Simulation summary

Task: estimate the hybrid DFT (HSE06) result for Sc3Pd2Ni (P4/mmm) (-1% uniaxial strain along [110]).
Answer: calculated VBM–CBM gap 0.00 eV

Task: estimate the DFT (PBEsol) result for intermetallic Ru₃AgCu₂ (P4/mmm).
Answer: C33 256.6 GPa, C44 99.36 GPa, free-carrier plasma energy averaged over all directions 6.727 eV, Drude ħω_p (ab-plane component) 7.756 eV, directionally averaged resistivity–mean free path product 5.036 10⁻¹⁶ Ω m² and ρλ perpendicular to the c-axis 3.850 10⁻¹⁶ Ω m²

Q: What does DFT (r2SCAN) give for Cd3SnSe4 (I-42m) (-1% uniaxial strain along [100])?
A: The atomic volume is 31.0 Å^3/atom.

Q: What does DFT (r2SCAN) give for Hf2Mo (I4/mmm) (on the lattice of Ti2Mo)?
A: The wavenumber of the lowest-lying optical phonon at the Brillouin zone centre (negative if imaginary) is 107.5 cm⁻¹.

Q: What does vdW-DF2 give for the molybdenum germanide Mo₂Ge (P4/nmm)?
A: The ΔHf is 0.20 eV/atom.

Q: What does DFT (r2SCAN) give for Ag2InGaO4 (R-3m) (2 + 2 superlattice)?
A: The ΔHf is -1.28 eV/atom.

Task: estimate the DFT (r2SCAN) result for intermetallic CaScCu₂Pb₂ (P3̄m1) (biaxially strained by +0.5% in the (0001) plane) (remark: doubtful).
Answer: E_strain 0.743 meV atom⁻¹

Q: What does HSE12 give for Ga₃N₂Sb (Cm)?
A: The atomic volume is 16.1 Å^3/atom.

Task: estimate the GW (G₀W₀@r2SCAN) result for Pb₄SnSTe₄ (R3̄m) (biaxially strained by +2% in the (101̄0) plane).
Answer: calculated VBM–CBM gap 0.39 eV

Task: estimate the MACE-MPA-0 (machine-learned potential) result for intermetallic Nb₂MoNi (P4/mmm).
Answer: C44 40.71 GPa, Poisson's ratio (Voigt–Reuss–Hill average) 0.374, polycrystalline longitudinal sound velocity 5.339 km/s, polycrystalline transverse sound velocity 2.394 km/s and Debye temperature from elastic constants 320.9 K

Q: What does DFT (r2SCAN) give for Ca₄Pt₂FeNiN₂ (I4/mmm)?
A: The magnetization M is 0.20 Bohr magnetons per atom.

Q: What does optB86b-vdW give for the strontium bismuth oxide SrBi₂O₄ (R3̄m)?
A: The calculated smallest valence-to-conduction band gap at the same k-point is 2.741 eV.